Relaxed structures from a DFT study of these cases:
- an O vacancy with added H near the interface of amorphous La2O3 on amorphous SiO2
- an O vacancy near the interface of amorphous La2O3 on amorphous SiO2

They can include metastable forms and reference structures, such as a clean host or a free molecule. Learned potentials proposed many of the starting structures, and made any amorphous part.

A periodic cell (HLa36O123Si35, charge +1), relaxed in r2SCAN:
195
Lattice="11 0 0 0 11 0 0 0 26.0342" pbc="T T T"
Si 1.363 3.896 0.043
O 4.544 5.798 0.005
La 4.903 10.478 0.026
O 5.708 8.123 0.272
O 0.927 8.211 0.311
La 1.336 0.864 0.457
O 7.409 10.844 0.545
O 9.964 0.465 0.806
La 8.726 2.986 0.766
O 2.739 3.357 0.798
O 0.125 3.304 0.908
La 10.333 6.442 0.855
O 3.02 10.428 1.077
La 2.814 7.096 1.348
O 6.056 3.313 1.521
O 8.798 4.977 2.173
O 5.382 10.617 2.416
O 0.935 6.13 2.539
O 9.499 8.31 2.54
La 7.242 9.032 2.451
La 6.461 5.388 2.718
O 1.279 0.887 2.909
O 8.558 2.043 2.866
O 4.107 5.78 2.911
La 10.045 0.04 3.266
La 2.709 3.906 3.254
La 6.282 1.633 3.37
O 2.728 8.322 3.374
La 3.159 10.61 3.443
O 6.386 7.528 4
O 3.907 2.183 4.117
La 9.598 3.915 4.204
La 0.171 7.565 4.168
O 7.937 10.246 4.397
O 6.877 4.11 4.496
O 0.971 3.73 4.781
La 4.01 7.162 4.94
O 0.304 9.825 4.889
O 10.163 1.656 5.029
La 1.358 1.542 5.603
O 3.553 4.952 5.587
O 9.955 5.805 5.623
O 6.323 1.499 5.686
O 1.767 7.346 6.031
La 7.458 8.482 6.04
O 2.99 10.688 6.062
La 5.309 3.526 6.177
La 8.421 0.978 6.361
La 1.403 5.122 6.708
O 5.303 8.146 6.855
La 1.263 9.411 7.021
O 1.595 2.741 7.601
O 8.725 3.061 7.58
O 7.361 10.288 7.57
La 4.864 10.481 7.705
La 8.785 5.595 7.794
O 8.921 7.927 7.823
O 10.595 0.222 7.855
O 6.187 4.946 8.055
O 5.045 1.959 8.293
O 10.89 5.118 8.576
O 2.909 9.276 8.593
O 2.859 5.371 8.855
La 10.621 2.563 9.003
La 4.715 6.895 8.991
La 7.016 2.964 9.249
La 9.211 9.845 9.168
La 3.203 2.935 9.297
O 5.341 9.19 9.784
O 8.857 1.354 10.083
O 8.438 4.678 10.128
La 1.108 5.872 10.411
O 0.156 8.786 10.541
O 1.154 3.532 10.642
O 2.602 1.074 10.759
La 2.447 9.655 10.755
O 3.089 7.259 11.106
O 5.977 6.645 11.26
O 4.143 3.779 11.509
O 8.43 9.801 11.458
O 6.589 2.537 11.586
La 6.297 8.925 11.691
La 7.952 5.316 12.148
La 8.517 1.162 12.273
Si 5.369 3.175 12.426
La 2.035 2.442 12.48
La 4.136 6.024 12.692
O 10.557 6.236 12.658
La 10.22 8.74 12.67
O 0.031 1.398 13.002
O 1.854 4.996 13.081
O 1.488 9.581 13.074
O 4.63 2.007 13.31
O 8.849 3.363 13.284
O 5.899 4.46 13.252
O 8.003 7.621 13.383
Si 4.872 0.34 13.48
Si 0.528 5.591 13.794
O 9.55 10.639 14.068
O 5.592 7.836 14.205
O 3.405 0.095 14.26
Si 2.108 10.14 14.442
Si 10.655 0.743 14.453
O 6.166 0.33 14.595
O 10.76 4.492 14.718
Si 9.485 3.467 14.754
O 0.982 6.815 14.839
Si 7.202 7.79 14.754
H 4.95 8.202 14.832
O 0.972 0.07 15.185
O 10.004 2.013 15.295
O 2.652 8.826 15.281
O 3.551 6.302 15.375
O 7.424 9.171 15.538
O 8.316 4.064 15.739
Si 2.25 7.316 15.698
O 7.46 6.566 15.756
Si 6.727 10.588 15.92
O 5.686 4.736 16.207
Si 7.278 5.1 16.416
Si 4.26 5.38 16.588
O 7.808 0.463 16.734
O 5.445 10.256 16.86
O 3.13 4.287 16.952
O 2.096 7.315 17.309
O 0.965 2.9 17.736
O 4.496 6.425 17.803
O 7.632 5.181 18.001
Si 8.287 1.182 18.093
O 9.895 1.355 18.16
O 7.568 2.623 18.245
Si 2.385 3.526 18.178
Si 3.34 7.429 18.37
Si 5.191 9.89 18.413
O 3.916 8.914 18.473
O 3.404 2.363 18.628
Si 10.769 2.567 18.787
Si 8.159 3.967 18.939
O 9.778 3.846 18.97
O 6.54 9.174 19.003
O 4.845 0.229 19.25
O 7.855 0.364 19.406
O 1.982 4.543 19.381
Si 3.771 1.3 19.787
O 2.882 6.942 19.811
Si 7.603 9.901 20.002
O 0.411 2.183 20.231
O 9.051 9.198 20.218
O 2.443 0.513 20.271
O 7.605 4.117 20.443
Si 2.534 5.539 20.526
O 4.409 2.167 21.003
Si 1.116 0.992 21.086
O 3.878 4.831 21.073
O 0.351 8.212 21.182
O 0.036 10.804 21.156
Si 10.261 9.401 21.305
O 6.804 10.053 21.391
O 1.515 5.942 21.727
Si 4.396 3.533 21.866
Si 7.443 3.845 22.018
Si 1.356 7.495 22.237
O 2.885 8.099 22.237
O 5.867 3.849 22.419
O 1.647 1.51 22.524
O 8.038 2.4 22.48
O 9.548 9.38 22.744
O 8.122 5.049 22.831
Si 6.317 10.078 22.896
O 4.762 9.7 23.134
O 3.47 3.341 23.183
O 6.411 0.558 23.54
Si 3.882 8.367 23.463
O 0.827 7.784 23.734
Si 2.454 2.174 23.765
O 4.926 7.194 23.825
O 7.184 9.031 23.771
Si 7.583 1.658 23.862
Si 8.769 8.706 23.961
O 9.01 7.132 24.088
Si 8.312 5.677 24.303
O 8.829 0.859 24.538
O 1.345 2.952 24.68
O 0.977 10.358 24.722
O 3.39 1.328 24.779
O 3.04 8.66 24.832
O 7.004 2.698 24.923
Si 1.334 8.839 24.927
O 6.877 5.954 25.05
O 9.226 4.861 25.302
Si 5.533 6.846 25.319
O 9.217 9.333 25.378
La 4.874 3.527 25.651
O 1.375 5.471 25.88
Si 8.85 10.855 25.86

A periodic cell (HLa36O123Si35, charge +1), relaxed in r2SCAN:
195
Lattice="11 0 0 0 11 0 0 0 26.0342" pbc="T T T"
La 4.929 10.45 0.015
Si 1.351 3.885 0.057
O 5.716 8.093 0.262
O 0.917 8.197 0.298
La 1.344 0.842 0.433
O 7.417 10.818 0.556
O 9.97 0.449 0.794
La 8.713 2.974 0.765
O 2.727 3.349 0.814
O 0.109 3.286 0.909
La 10.317 6.438 0.86
O 3.034 10.398 1.041
La 2.797 7.085 1.343
O 6.035 3.301 1.555
O 8.784 4.971 2.172
O 5.396 10.604 2.422
La 7.254 9.019 2.49
O 0.903 6.112 2.558
O 9.52 8.312 2.573
La 6.465 5.365 2.768
O 1.282 0.869 2.892
O 8.559 2.025 2.87
O 4.118 5.808 2.918
La 10.055 0.043 3.256
La 2.75 3.925 3.255
La 6.296 1.61 3.418
O 2.662 8.298 3.38
La 3.165 10.582 3.415
O 6.394 7.525 4.056
O 3.908 2.212 4.177
La 9.656 3.918 4.183
La 0.196 7.566 4.193
O 7.937 10.246 4.417
O 6.893 4.051 4.519
O 1.029 3.732 4.796
O 0.284 9.852 4.928
O 10.201 1.681 5.013
La 4.008 7.206 4.966
La 1.393 1.564 5.582
O 3.603 4.997 5.609
O 9.993 5.781 5.629
O 6.293 1.432 5.755
O 3.078 10.576 5.888
O 1.792 7.379 6.133
La 7.436 8.491 6.107
La 5.313 3.505 6.202
La 8.471 0.954 6.367
La 1.467 5.112 6.755
O 5.275 8.14 6.924
La 1.284 9.504 6.998
O 1.586 2.711 7.617
O 8.747 3.023 7.596
O 7.387 10.304 7.646
La 4.865 10.576 7.626
O 10.518 0.221 7.825
La 8.834 5.569 7.797
O 8.88 7.899 7.869
O 6.271 4.938 8.051
O 5.042 1.992 8.306
O 10.943 5.118 8.603
O 2.728 10.254 8.606
O 2.937 5.283 8.868
La 10.61 2.589 9.047
La 4.85 6.706 9.003
La 9.263 9.834 9.206
La 7.046 2.916 9.266
La 3.158 2.777 9.38
O 5.028 9.202 9.864
O 8.497 4.585 10.116
O 8.895 1.332 10.15
La 1.198 5.865 10.452
O 0.18 8.787 10.635
O 1.159 3.523 10.711
La 2.693 9.735 10.724
O 2.658 1.118 11.05
O 6.087 6.615 11.109
O 3.125 7.243 11.101
O 4.167 3.786 11.504
O 8.412 9.788 11.488
O 6.558 2.43 11.586
La 6.264 8.875 11.692
La 8.013 5.319 12.122
La 8.474 1.114 12.317
Si 5.383 3.166 12.416
La 2.081 2.588 12.626
O 10.58 6.217 12.632
La 4.239 6.092 12.747
La 10.161 8.694 12.69
H 1.026 10.866 12.877
O 0.205 1.225 13.119
O 1.902 5.072 13.099
O 1.502 9.993 13.116
O 8.934 3.32 13.225
O 5.985 4.451 13.191
O 8.107 7.574 13.345
O 4.625 2.065 13.371
Si 4.835 0.387 13.564
Si 0.542 5.611 13.791
O 5.609 7.74 13.878
O 9.553 10.621 14.136
O 3.426 0.235 14.513
O 6.187 0.386 14.597
Si 10.638 0.715 14.579
Si 7.062 7.74 14.59
Si 2.146 10.283 14.642
Si 9.492 3.48 14.722
O 10.8 4.466 14.685
O 0.943 6.842 14.837
O 2.57 8.827 15.18
O 9.988 2.033 15.307
O 0.925 0.057 15.397
O 3.51 6.284 15.361
O 7.323 9.126 15.396
O 8.297 4.097 15.644
O 7.352 6.558 15.667
Si 2.243 7.322 15.672
Si 6.721 10.539 15.881
O 5.641 4.695 16.168
Si 7.231 5.106 16.343
Si 4.231 5.363 16.563
O 7.852 0.359 16.707
O 3.098 4.265 16.922
O 5.456 10.287 16.866
O 2.097 7.365 17.279
O 0.963 2.862 17.721
O 4.468 6.389 17.791
O 7.607 5.147 17.931
Si 8.289 1.137 18.049
O 9.898 1.315 18.139
O 7.574 2.587 18.156
Si 2.375 3.508 18.161
Si 3.339 7.427 18.348
Si 5.197 9.89 18.405
O 3.93 8.903 18.458
O 3.404 2.357 18.621
Si 10.756 2.541 18.763
O 9.762 3.822 18.905
Si 8.14 3.935 18.869
O 6.538 9.169 19.009
O 4.83 0.215 19.261
O 7.839 0.369 19.388
O 1.964 4.534 19.355
Si 3.759 1.293 19.784
O 2.856 6.938 19.783
Si 7.599 9.909 19.996
O 0.382 2.181 20.221
O 9.05 9.211 20.211
O 2.422 0.519 20.265
O 7.607 4.065 20.39
Si 2.514 5.533 20.498
O 4.39 2.162 21.004
Si 1.1 1.002 21.084
O 3.855 4.826 21.053
O 0.347 8.219 21.171
O 0.026 10.811 21.179
Si 10.256 9.404 21.304
O 6.812 10.07 21.391
O 1.493 5.934 21.7
Si 4.387 3.537 21.852
Si 7.443 3.825 21.974
Si 1.346 7.484 22.219
O 2.878 8.08 22.222
O 5.868 3.857 22.374
O 1.64 1.536 22.515
O 8.017 2.379 22.468
O 9.537 9.36 22.741
O 8.132 5.02 22.8
Si 6.306 10.075 22.89
O 4.752 9.686 23.117
O 3.478 3.353 23.184
Si 3.875 8.351 23.447
O 6.389 0.548 23.552
O 0.818 7.763 23.72
Si 2.454 2.189 23.759
O 4.922 7.182 23.811
O 7.17 9.029 23.769
Si 7.567 1.649 23.858
Si 8.753 8.689 23.954
O 8.977 7.112 24.079
Si 8.295 5.647 24.281
O 8.812 0.846 24.536
O 1.346 2.96 24.683
O 0.972 10.339 24.705
O 3.383 1.333 24.772
O 3.032 8.636 24.817
O 6.994 2.688 24.924
Si 1.327 8.818 24.911
O 6.848 5.904 25.017
O 9.21 4.848 25.295
Si 5.522 6.821 25.304
O 9.212 9.313 25.37
La 4.868 3.515 25.666
O 1.359 5.463 25.906
Si 8.849 10.836 25.855
O 4.517 5.786 26.024

A periodic cell (HLa36O123Si35, charge +1), relaxed in r2SCAN:
195
Lattice="11 0 0 0 11 0 0 0 26.0342" pbc="T T T"
Si 1.362 3.887 0.046
O 4.586 5.746 0.009
La 4.942 10.434 0.045
O 5.721 8.083 0.277
O 0.945 8.194 0.34
La 1.365 0.86 0.449
O 7.441 10.793 0.569
La 8.746 2.958 0.732
O 9.999 0.422 0.787
O 2.741 3.345 0.789
La 10.339 6.424 0.841
O 0.131 3.306 0.928
O 3.06 10.457 1.087
La 2.831 7.022 1.344
O 6.055 3.242 1.513
O 8.799 4.954 2.137
O 5.414 10.546 2.44
O 0.933 6.084 2.536
O 9.532 8.296 2.533
La 7.265 8.967 2.464
La 6.473 5.313 2.701
O 8.607 2.004 2.823
O 1.315 0.89 2.903
O 4.122 5.718 2.91
La 10.085 10.997 3.241
La 2.747 3.809 3.26
La 6.343 1.564 3.377
O 2.777 8.279 3.356
La 3.169 10.589 3.448
O 6.423 7.46 4.023
O 3.982 2.103 4.089
La 9.661 3.865 4.141
La 0.21 7.543 4.146
O 7.981 10.204 4.402
O 6.924 4.013 4.457
O 1.01 3.647 4.786
La 4.046 7.108 4.922
O 0.411 9.818 4.858
O 10.17 1.605 5
O 3.583 4.895 5.572
O 10.016 5.748 5.581
O 6.362 1.415 5.726
La 1.335 1.469 5.665
O 1.807 7.295 5.986
La 7.469 8.463 6.058
La 5.35 3.47 6.15
O 3.025 10.679 6.158
La 8.485 0.925 6.376
La 1.43 5.083 6.677
O 5.326 8.166 6.878
La 1.318 9.332 7.022
O 1.62 2.736 7.626
O 8.849 3.007 7.556
O 7.385 10.261 7.629
La 8.824 5.537 7.712
La 4.918 10.516 7.718
O 10.674 0.16 7.802
O 8.973 7.893 7.791
O 6.365 4.798 7.936
O 5.053 1.943 8.287
O 10.935 5.129 8.559
O 2.917 8.963 8.613
O 2.901 5.412 8.843
La 10.68 2.595 9.042
La 4.609 7.052 9.015
La 7.075 2.902 9.177
La 9.302 9.793 9.161
La 3.248 2.986 9.295
O 5.174 9.363 9.927
O 8.933 1.285 10.035
O 8.54 4.581 10.098
La 1.151 5.947 10.378
O 0.198 8.737 10.552
O 2.581 1.104 10.717
O 1.214 3.601 10.655
La 2.546 9.679 10.756
O 6.091 6.678 11.114
O 3.163 7.277 11.198
O 8.465 9.779 11.449
O 6.553 2.362 11.492
O 4.207 3.828 11.491
La 6.292 8.942 11.764
La 7.999 5.539 11.947
La 8.502 1.061 12.181
Si 5.41 3.122 12.338
La 2.047 2.472 12.471
O 10.642 6.242 12.552
La 10.281 8.751 12.703
La 4.238 6.064 12.777
O 10.89 1.671 12.998
O 1.5 9.768 13.025
O 6.13 4.338 13.155
O 1.895 4.973 13.167
O 4.613 2.04 13.274
O 8.18 7.608 13.405
Si 4.886 0.377 13.529
O 8.505 3.384 13.462
H 7.527 3.602 13.604
Si 0.537 5.609 13.757
O 5.664 7.655 13.911
O 9.59 10.727 14.008
O 3.433 0.145 14.325
Si 10.618 0.893 14.415
Si 2.085 10.265 14.438
O 10.625 4.535 14.595
Si 7.11 7.762 14.629
O 6.147 0.48 14.659
O 0.913 6.84 14.82
Si 9.39 3.54 14.876
O 0.979 0.296 15.102
O 9.916 2.086 15.338
O 2.421 8.935 15.321
O 3.468 6.381 15.371
O 7.308 9.202 15.354
Si 2.169 7.393 15.693
O 8.262 4.157 15.849
O 7.415 6.648 15.781
Si 6.692 10.588 15.9
O 5.61 4.825 16.161
Si 7.185 5.216 16.463
Si 4.182 5.46 16.571
O 7.829 0.392 16.734
O 3.071 4.34 16.935
O 5.437 10.286 16.88
O 2.033 7.359 17.309
O 0.904 2.976 17.74
O 4.431 6.466 17.81
Si 8.264 1.168 18.075
O 7.491 5.2 18.058
O 9.869 1.38 18.154
O 7.525 2.607 18.192
Si 2.35 3.563 18.163
Si 3.279 7.479 18.368
Si 5.158 9.918 18.42
O 3.868 8.959 18.479
O 3.356 2.372 18.568
Si 10.713 2.61 18.788
Si 8.067 3.953 18.928
O 9.693 3.872 18.956
O 6.493 9.192 19.036
O 4.812 0.261 19.258
O 7.839 0.376 19.407
O 1.996 4.551 19.404
Si 3.728 1.339 19.755
O 2.822 6.984 19.809
Si 7.576 9.918 20.012
O 2.397 0.561 20.247
O 0.356 2.228 20.232
O 9.021 9.202 20.226
O 7.517 4.037 20.439
Si 2.524 5.575 20.533
O 4.349 2.235 20.959
Si 1.071 1.026 21.069
O 3.886 4.909 21.098
O 0 10.829 21.127
O 0.339 8.237 21.201
Si 10.242 9.421 21.3
O 6.8 10.093 21.412
O 1.487 5.952 21.73
Si 4.358 3.574 21.862
Si 7.4 3.79 22.021
Si 1.336 7.5 22.251
O 2.872 8.086 22.258
O 1.6 1.522 22.516
O 7.996 2.341 22.473
O 5.831 3.818 22.456
O 9.542 9.409 22.748
O 8.115 4.988 22.811
Si 6.308 10.055 22.914
O 3.408 3.374 23.16
O 4.757 9.666 23.15
Si 3.877 8.336 23.48
O 6.39 0.517 23.604
Si 2.422 2.187 23.747
O 4.921 7.158 23.833
O 0.816 7.776 23.756
O 7.182 8.994 23.763
Si 7.577 1.616 23.873
Si 8.772 8.68 23.939
O 9.022 7.103 24.004
Si 8.331 5.651 24.266
O 8.828 0.819 24.544
O 3.378 1.347 24.747
O 1.315 2.943 24.687
O 0.996 10.338 24.739
O 7.023 2.678 24.925
O 3.046 8.625 24.857
O 6.911 5.947 25.032
Si 1.343 8.818 24.951
O 9.254 4.849 25.27
Si 5.554 6.81 25.315
O 9.22 9.28 25.37
La 4.875 3.471 25.632
O 1.383 5.461 25.872
Si 8.871 10.806 25.861

A periodic cell (HLa36O123Si35, charge +3), relaxed in HSE06:
195
Lattice="11 0 0 0 11 0 0 0 26.0342" pbc="T T T"
La 4.895 10.495 0.093
O 4.691 5.848 0.283
O 0.92 8.184 0.336
O 5.78 8.198 0.313
La 1.332 0.916 0.365
O 7.414 10.866 0.632
O 2.696 3.43 0.704
O 9.968 0.5 0.835
La 8.698 3.064 0.751
La 10.243 6.491 0.847
O 0.108 3.357 0.863
O 2.974 10.514 1.1
La 2.726 7.035 1.373
O 5.851 3.284 1.534
O 8.621 4.982 2.181
O 0.838 6.127 2.545
O 9.518 8.234 2.493
La 7.28 9.062 2.484
O 5.333 10.661 2.465
La 6.162 5.388 2.698
O 1.333 1.212 2.899
O 8.465 2.091 2.865
La 2.291 3.888 3.07
La 10.084 0.281 3.25
La 6.267 1.686 3.305
O 3.849 5.647 3.255
O 2.576 8.314 3.305
La 3.027 10.558 3.427
O 6.269 7.551 3.916
La 0.228 7.731 4.061
La 9.251 4.13 4.284
O 6.674 4.046 4.445
O 8.175 10.169 4.417
O 3.424 2.613 4.668
O 0.66 10.129 4.785
O 0.767 4.045 4.875
O 10.096 1.842 4.985
La 4.011 7.41 5.083
La 1.28 1.781 5.529
O 6.226 1.434 5.601
O 9.234 6.171 5.564
O 3.491 9.861 5.805
La 7.697 8.246 5.953
O 1.573 7.443 6.074
La 5.163 3.479 6.193
La 8.367 0.957 6.285
La 1.524 5.185 6.742
O 3.807 5.548 6.777
O 5.566 8.022 6.843
La 1.447 9.624 6.908
O 7.518 10.244 7.53
O 1.678 2.798 7.566
O 8.697 3.02 7.551
La 5.08 10.355 7.562
O 10.639 0.217 7.716
La 8.769 5.559 7.901
O 6.393 4.82 8.1
O 8.752 7.82 8.062
O 5.138 1.932 8.248
O 0.023 5.128 8.504
O 2.826 10.7 8.56
La 4.984 6.616 8.711
La 10.595 2.56 8.881
La 9.3 9.814 9.095
La 3.107 1.987 9.3
La 7.039 2.875 9.282
O 5.024 9.025 9.639
O 8.911 1.317 9.989
O 8.606 4.505 10.195
O 3.058 6.477 10.336
O 1.167 3.341 10.544
La 0.907 5.804 10.52
O 0.306 8.556 10.504
La 2.545 9.566 10.708
O 6.126 6.553 10.984
O 2.703 0.804 11.239
O 4.096 3.451 11.341
O 8.474 9.781 11.348
La 6.311 8.724 11.491
O 6.386 2.016 11.655
La 8.6 1.104 12.175
La 8.028 5.323 12.151
Si 5.324 3.034 12.29
La 4.216 6.045 12.424
O 4.02 8.618 12.352
La 1.906 2.549 12.483
O 10.563 6.199 12.617
La 10.208 8.723 12.617
O 5.932 4.38 12.9
O 10.977 1.427 13
O 1.856 5.063 12.969
O 1.421 9.646 13.028
O 8.779 3.307 13.242
O 8.192 7.573 13.302
H 4.182 8.644 13.302
O 4.533 2.22 13.597
Si 0.533 5.571 13.768
O 5.724 7.488 13.832
O 9.537 10.621 14.01
Si 4.695 0.828 14.28
Si 10.605 0.743 14.433
Si 1.979 10.083 14.44
O 3.403 10.994 14.382
Si 7.142 7.657 14.544
O 10.789 4.377 14.576
O 6.132 0.354 14.679
Si 9.45 3.429 14.699
O 0.938 6.748 14.844
O 0.943 0.109 15.165
O 9.935 1.983 15.281
O 3.506 6.264 15.318
O 2.497 8.802 15.271
O 7.298 9.105 15.304
O 8.323 4.077 15.678
O 7.518 6.56 15.681
Si 2.227 7.261 15.678
Si 6.782 10.443 15.97
O 5.693 4.752 16.099
Si 7.284 5.119 16.357
Si 4.263 5.38 16.514
O 7.885 0.322 16.721
O 3.176 4.239 16.902
O 5.478 10.265 16.891
O 2.094 7.274 17.287
O 0.982 2.909 17.703
O 4.492 6.397 17.75
O 7.599 5.123 17.951
Si 8.335 1.12 18.072
O 9.934 1.32 18.128
Si 2.41 3.522 18.142
O 7.595 2.553 18.182
Si 3.348 7.401 18.33
O 3.919 8.891 18.422
Si 5.186 9.864 18.444
O 3.402 2.328 18.58
Si 10.782 2.561 18.744
O 9.771 3.821 18.901
Si 8.152 3.917 18.885
O 6.53 9.156 19.037
O 4.824 0.207 19.255
O 2.028 4.545 19.342
O 7.887 0.319 19.383
Si 3.755 1.293 19.768
O 2.904 6.95 19.787
Si 7.6 9.886 20.031
O 0.409 2.192 20.196
O 2.43 0.517 20.26
O 9.034 9.171 20.28
O 7.63 4.052 20.408
Si 2.545 5.551 20.496
O 4.388 2.183 20.968
Si 1.098 1.001 21.057
O 3.886 4.853 21.058
O 0.017 10.82 21.143
O 0.378 8.238 21.213
Si 10.271 9.408 21.328
O 6.781 10.094 21.402
O 1.523 5.951 21.697
Si 4.401 3.547 21.825
Si 7.451 3.85 21.992
Si 1.375 7.49 22.247
O 2.914 8.066 22.288
O 5.872 3.849 22.38
O 1.629 1.528 22.495
O 8.03 2.423 22.528
O 8.102 5.076 22.808
O 9.59 9.403 22.786
Si 6.318 10.075 22.915
O 3.48 3.359 23.153
O 4.781 9.659 23.202
Si 3.878 8.347 23.532
O 6.411 0.546 23.584
Si 2.432 2.218 23.712
O 0.851 7.771 23.752
O 7.201 9.017 23.75
Si 7.554 1.679 23.893
O 4.857 7.144 23.974
Si 8.781 8.73 23.976
O 9.022 7.153 24.127
Si 8.301 5.702 24.279
O 8.8 0.914 24.609
O 1.302 3.014 24.598
O 3.329 1.385 24.771
O 0.947 10.336 24.768
O 3.029 8.683 24.888
O 6.952 2.705 24.962
Si 1.327 8.822 24.952
O 6.879 5.977 25.053
O 9.2 4.877 25.289
Si 5.577 6.884 25.427
O 9.184 9.37 25.404
La 4.835 3.572 25.59
O 1.333 5.526 25.867
Si 8.833 10.886 25.904
Si 1.31 3.948 25.981

A periodic cell (HLa36O123Si35, charge +2, net moment 1 μB), relaxed in HSE06:
195
Lattice="11 0 0 0 11 0 0 0 26.0342" pbc="T T T"
La 4.907 10.487 0.108
O 4.673 5.849 0.266
O 0.93 8.182 0.333
O 5.776 8.194 0.311
La 1.335 0.908 0.368
O 7.415 10.856 0.635
O 2.689 3.414 0.702
O 9.971 0.484 0.839
La 8.698 3.062 0.764
O 0.101 3.333 0.855
La 10.239 6.499 0.861
O 2.981 10.508 1.1
La 2.719 7.029 1.398
O 5.839 3.296 1.54
O 8.63 4.981 2.183
O 9.515 8.223 2.491
La 7.284 9.068 2.517
O 5.337 10.662 2.474
O 0.822 6.131 2.558
La 6.176 5.401 2.711
O 1.332 1.194 2.887
O 8.46 2.087 2.864
La 2.333 3.865 3.079
O 3.858 5.642 3.249
La 10.09 0.278 3.26
La 6.253 1.7 3.323
O 2.58 8.306 3.315
La 3.023 10.548 3.439
O 6.273 7.551 3.925
La 0.196 7.704 4.1
La 9.276 4.127 4.29
O 8.19 10.156 4.431
O 6.699 4.08 4.456
O 3.466 2.563 4.63
O 0.653 10.123 4.792
O 0.812 4.023 4.872
O 10.111 1.844 4.981
La 4.005 7.41 5.107
La 1.3 1.775 5.538
O 9.344 6.164 5.542
O 6.274 1.47 5.592
O 3.491 9.85 5.801
La 7.693 8.264 6.001
O 1.587 7.442 6.086
La 5.197 3.497 6.221
La 8.391 0.954 6.31
La 1.523 5.184 6.755
O 3.81 5.531 6.763
O 5.558 8.021 6.86
La 1.437 9.627 6.924
O 7.507 10.224 7.508
O 1.695 2.799 7.552
O 8.725 3.014 7.56
La 5.067 10.341 7.591
O 10.627 0.235 7.712
La 8.791 5.544 7.921
O 6.406 4.822 8.088
O 8.772 7.814 8.056
O 5.167 1.936 8.233
O 0.029 5.079 8.512
O 2.821 10.713 8.519
La 4.988 6.616 8.754
La 10.609 2.51 8.898
La 9.298 9.81 9.148
La 3.126 2.016 9.297
La 7.052 2.874 9.311
O 5.005 9.028 9.653
O 8.91 1.31 10.007
O 8.616 4.532 10.186
O 3.061 6.369 10.292
O 0.222 8.759 10.452
O 1.208 3.296 10.552
La 0.944 5.63 10.556
La 2.487 9.586 10.704
O 6.119 6.581 10.987
O 2.657 0.792 11.158
O 4.117 3.419 11.322
O 8.414 9.782 11.371
O 6.437 2.061 11.609
La 6.245 8.753 11.57
La 8.566 1.104 12.217
La 8.014 5.336 12.157
Si 5.328 2.991 12.315
O 3.905 8.465 12.311
La 4.222 5.995 12.441
La 2.013 2.451 12.538
O 10.604 6.203 12.597
La 10.203 8.742 12.62
O 5.942 4.373 12.877
O 10.989 1.467 12.991
O 1.852 4.992 12.999
O 1.396 9.656 13.008
O 8.784 3.33 13.245
O 8.218 7.553 13.318
H 3.982 8.659 13.252
O 4.548 2.206 13.559
Si 0.541 5.57 13.774
O 5.746 7.478 13.814
O 9.564 10.641 14.001
O 3.408 0.024 14.177
Si 10.633 0.766 14.42
Si 2.038 10.143 14.383
O 6.089 0.324 14.647
O 10.748 4.439 14.623
Si 7.154 7.66 14.55
Si 4.595 1.024 14.687
Si 9.444 3.446 14.706
O 0.969 6.773 14.814
O 0.975 0.141 15.137
O 2.533 8.838 15.22
O 9.949 2 15.272
O 3.519 6.285 15.312
O 7.321 9.104 15.294
Si 2.251 7.309 15.644
O 8.299 4.058 15.691
O 7.513 6.555 15.691
Si 6.751 10.464 15.901
O 5.679 4.76 16.114
Si 7.272 5.115 16.364
Si 4.253 5.398 16.516
O 7.865 0.326 16.69
O 3.152 4.276 16.913
O 5.506 10.199 16.898
O 2.101 7.328 17.255
O 0.976 2.904 17.693
O 4.482 6.419 17.752
Si 8.322 1.108 18.032
O 7.59 5.115 17.961
O 9.925 1.317 18.097
Si 2.399 3.524 18.135
O 7.586 2.543 18.184
Si 3.334 7.424 18.323
Si 5.197 9.857 18.445
O 3.911 8.904 18.468
O 3.399 2.341 18.58
Si 10.773 2.547 18.725
O 9.765 3.809 18.898
Si 8.146 3.903 18.882
O 6.514 9.139 19.093
O 4.84 0.219 19.24
O 7.901 0.302 19.352
O 2.003 4.525 19.353
Si 3.765 1.298 19.752
O 2.858 6.944 19.764
Si 7.605 9.892 20.035
O 0.398 2.17 20.177
O 2.442 0.519 20.255
O 9.033 9.166 20.292
O 7.634 4.038 20.412
Si 2.531 5.545 20.485
Si 1.104 0.996 21.044
O 4.392 2.188 20.96
O 3.883 4.86 21.044
O 0.034 10.805 21.142
O 0.372 8.224 21.217
Si 10.274 9.402 21.332
O 6.821 10.158 21.419
O 1.522 5.941 21.701
Si 4.394 3.553 21.814
Si 7.444 3.841 21.993
Si 1.376 7.48 22.246
O 2.914 8.059 22.278
O 5.864 3.855 22.377
O 1.624 1.534 22.484
O 8.011 2.411 22.538
O 8.1 5.061 22.815
O 9.6 9.405 22.794
Si 6.321 10.087 22.916
O 3.471 3.366 23.141
O 4.784 9.656 23.167
Si 3.881 8.35 23.517
O 6.395 0.543 23.623
Si 2.426 2.223 23.704
O 7.201 9.019 23.744
O 0.859 7.763 23.753
Si 7.545 1.676 23.911
O 4.863 7.15 23.963
Si 8.78 8.727 23.973
O 9.014 7.149 24.113
Si 8.297 5.698 24.283
O 8.796 0.91 24.617
O 1.298 3.019 24.591
O 3.324 1.39 24.761
O 0.946 10.331 24.764
O 3.036 8.691 24.873
Si 1.335 8.818 24.948
O 6.951 2.71 24.975
O 6.874 5.976 25.053
O 9.197 4.881 25.296
Si 5.569 6.883 25.422
O 9.181 9.361 25.404
La 4.828 3.571 25.597
O 1.325 5.517 25.883
Si 8.834 10.877 25.91
Si 1.302 3.938 25.984
